compound  space group  theory  result
BaNiP  Cmce  r2SCAN  average net Bader charge per Ba atom 1.25 e; average net Bader charge per Ni atom -0.16 e; average net Bader charge per P atom -1.09 e
Al₄Pt₂NiLa  R-3m  r2SCAN  average net Bader charge per La atom 1.40 e; average net Bader charge per Ni atom -1.10 e; average net Bader charge per Pt atom -3.32 e; average net Bader charge per Al atom 1.59 e
KNaNbOF5  P4/nmm  r2SCAN  average net Bader charge per K atom 0.91 e; average net Bader charge per Na atom 0.91 e; average net Bader charge per Nb atom 2.98 e; average net Bader charge per O atom -1.00 e; average net Bader charge per F atom -0.76 e
MnCuNa₂Br₆  P1  r²SCAN+U+rVV10  average net Bader charge per Na atom 0.87 e; average net Bader charge per Cu atom 0.84 e; average net Bader charge per Mn atom 1.35 e; average net Bader charge per Br atom -0.66 e
U₂Tl₃NaTe₆  C2/m  r²SCAN+rVV10  average net Bader charge per Na atom 0.85 e; average net Bader charge per Tl atom 0.48 e; average net Bader charge per U atom 1.73 e; average net Bader charge per Te atom -0.96 e
Pt₆MnLa₂B  R-3m  r2SCAN  average net Bader charge per La atom 1.69 e; average net Bader charge per Mn atom 0.82 e; average net Bader charge per Pt atom -0.75 e; average net Bader charge per B atom 0.33 e
BiPd₁₄Mn  P4/mmm  r2SCAN  average net Bader charge per Mn atom 0.98 e; average net Bader charge per Pd atom -0.12 e; average net Bader charge per Bi atom 0.76 e
BiRh₂La  R-3m  r2SCAN  average net Bader charge per La atom 1.53 e; average net Bader charge per Rh atom -0.74 e; average net Bader charge per Bi atom -0.05 e
Li5Si2As4  C2/m  r2SCAN  average net Bader charge per Li atom 0.88 e; average net Bader charge per Si atom 0.99 e; average net Bader charge per As atom -1.59 e
Rh₂Mg₄GeSi  P-6m2  r2SCAN  average net Bader charge per Mg atom 1.53 e; average net Bader charge per Rh atom -2.60 e; average net Bader charge per Ge atom -0.55 e; average net Bader charge per Si atom -0.38 e
C₁₄H₁₆O  P-1  r²SCAN+rVV10  average net Bader charge per C atom 0.06 e; average net Bader charge per H atom 0.02 e; average net Bader charge per O atom -1.20 e
Cu₂Pt₅Rh  Pbam  r2SCAN  average net Bader charge per Rh atom 0.12 e; average net Bader charge per Pt atom -0.22 e; average net Bader charge per Cu atom 0.48 e
Al₄Co₂Mn  R-3m  r2SCAN  average net Bader charge per Mn atom -0.12 e; average net Bader charge per Co atom -3.15 e; average net Bader charge per Al atom 1.60 e
Au₃Pd₂Ca₈  Cmmm  r2SCAN  average net Bader charge per Ca atom 1.29 e; average net Bader charge per Pd atom -2.30 e; average net Bader charge per Au atom -1.91 e
TlI-type AgCl  Cmcm  r2SCAN  average net Bader charge per Ag atom 0.60 e; average net Bader charge per Cl atom -0.60 e
InLa₂SbO₇  Imma  r2SCAN  average net Bader charge per La atom 2.17 e; average net Bader charge per In atom 1.99 e; average net Bader charge per Sb atom 3.04 e; average net Bader charge per O atom -1.34 e
Zn₄Au₅Sc  P4/mmm  r2SCAN  average net Bader charge per Sc atom 1.66 e; average net Bader charge per Au atom -0.81 e; average net Bader charge per Zn atom 0.60 e
CrInS₃  Cmc2₁  r²SCAN+rVV10  average net Bader charge per In atom 1.33 e; average net Bader charge per Cr atom 1.42 e; average net Bader charge per S atom -0.92 e
Ga₂PtPd₂Rh  Pmc2₁  r2SCAN  average net Bader charge per Rh atom -0.24 e; average net Bader charge per Pd atom -0.28 e; average net Bader charge per Pt atom -0.71 e; average net Bader charge per Ga atom 0.75 e
La6In5Sb  Immm  r2SCAN  average net Bader charge per La atom 1.18 e; average net Bader charge per In atom -1.10 e; average net Bader charge per Sb atom -1.56 e
K4In2Si8O21  P21/c  r2SCAN  average net Bader charge per K atom 0.89 e; average net Bader charge per In atom 2.05 e; average net Bader charge per Si atom 3.33 e; average net Bader charge per O atom -1.63 e
AuCu₂Cs₂Br₆  C2/m  r²SCAN+rVV10  average net Bader charge per Cs atom 0.85 e; average net Bader charge per Cu atom 0.52 e; average net Bader charge per Au atom 0.39 e; average net Bader charge per Br atom -0.52 e
In₃PtPd₁₂  P4/mmm  r2SCAN  average net Bader charge per Pd atom -0.19 e; average net Bader charge per Pt atom -0.24 e; average net Bader charge per In atom 0.86 e
Li2YScAg2In2  P-4m2  r2SCAN  average net Bader charge per Li atom 0.84 e; average net Bader charge per Y atom 1.52 e; average net Bader charge per Sc atom 1.43 e; average net Bader charge per Ag atom -1.38 e; average net Bader charge per In atom -0.93 e
CaCuTi(PO4)3  R3c  r2SCAN  average net Bader charge per Ca atom 1.69 e; average net Bader charge per Cu atom 1.64 e; average net Bader charge per Ti atom 2.46 e; average net Bader charge per P atom 3.90 e; average net Bader charge per O atom -1.46 e
BiMn₂Te  P-6m2  r2SCAN  average net Bader charge per Mn atom 0.83 e; average net Bader charge per Bi atom -0.69 e; average net Bader charge per Te atom -0.98 e
Pb₂Pd₃S₂  R-3m  r2SCAN  average net Bader charge per Pd atom -0.07 e; average net Bader charge per Pb atom 0.75 e; average net Bader charge per S atom -0.64 e
PuMg₂Ca₂N₄  C2/m  r2SCAN  average net Bader charge per Ca atom 1.45 e; average net Bader charge per Mg atom 1.65 e; average net Bader charge per Pu atom 1.98 e; average net Bader charge per N atom -2.04 e
C₈H₁₁ClN₄S  P-1  r²SCAN+rVV10  average net Bader charge per C atom 0.57 e; average net Bader charge per H atom 0.07 e; average net Bader charge per N atom -1.30 e; average net Bader charge per S atom 0.13 e; average net Bader charge per Cl atom -0.27 e
CuRh₄Nb₃  Pmma  r2SCAN  average net Bader charge per Nb atom 1.16 e; average net Bader charge per Rh atom -0.86 e; average net Bader charge per Cu atom -0.07 e
YCoRuP2  I-4m2  r2SCAN  average net Bader charge per Y atom 1.72 e; average net Bader charge per Co atom 0.03 e; average net Bader charge per Ru atom -0.35 e; average net Bader charge per P atom -0.70 e
Co₈MgLa₃  P3m1  r2SCAN  average net Bader charge per La atom 1.08 e; average net Bader charge per Mg atom 1.51 e; average net Bader charge per Co atom -0.59 e